First-principles data

crystal & space group & case & theory & result \\
\hline
Ru2B & P63/mmc & (0001) surface & learned potential, on a structure that it relaxed and DFT didn't & adsorption energy of N by a learned potential, which relaxed the structure -0.37 eV; adsorption energy of O by a learned potential, which relaxed the structure 0.14 eV; adsorption energy of N less that of O by a learned potential, which relaxed the structure -0.51 eV \\
GdCu2 & Imma & (110) surface & PET-MAD, on a structure that it relaxed and DFT didn't & adsorption energy of N by a learned potential, which relaxed the structure -1.32 eV \\
antifluorite diiridium phosphide(111) surface & - & - & PET-MAD, on a structure that it relaxed and DFT didn't & adsorption energy of N by a learned potential, which relaxed the structure 0.87 eV; adsorption energy of O by a learned potential, which relaxed the structure 0.92 eV; adsorption energy of N less that of O by a learned potential, which relaxed the structure -0.05 eV \\
WC-type ruthenium monoboride(11-21) surface & - & - & learned potential, on a structure that it relaxed and DFT didn't & adsorption energy of N by a learned potential, which relaxed the structure -0.43 eV; adsorption energy of O by a learned potential, which relaxed the structure -0.54 eV; adsorption energy of N less that of O by a learned potential, which relaxed the structure 0.11 eV \\
Hf2CuAl5 & P4/mmm & (112) surface & learned potential, on a structure that it relaxed and DFT didn't & adsorption energy of N by a learned potential, which relaxed the structure -1.97 eV \\
CsCl-type OsZr(110) surface & - & - & PET-MAD, on a structure that it relaxed and DFT didn't & adsorption energy of N by a learned potential, which relaxed the structure -1.85 eV \\
FeNbP(210) surface & Pnma, No. 62 & - & learned potential, on a structure that it relaxed and DFT didn't & adsorption energy of N by a learned potential, which relaxed the structure -0.79 eV \\
IrMoP(210) surface & Pnma, No. 62 & - & PET-MAD, on a structure that it relaxed and DFT didn't & adsorption energy of N by a learned potential, which relaxed the structure -0.54 eV; adsorption energy of N less that of O by a learned potential, which relaxed the structure 0.50 eV \\